Simulation summary

## Cd6Be2Se5Te3 (P3m1)
r²SCAN results
remark: without LO-TO splitting
ω_max(Γ): 529 cm^-1